First-principles data

formula & symmetry & case & theory & electron affinity [eV] \\
\hline
MgCdZn2O4 & No. 8 & (010) face, 8.3-Å-thick slab & PBE+D3(BJ) & 4.33 \\
Cs2CuNbSe4 & Fddd & (100) surface, 5.7 Å film & HSE & 3.14 \\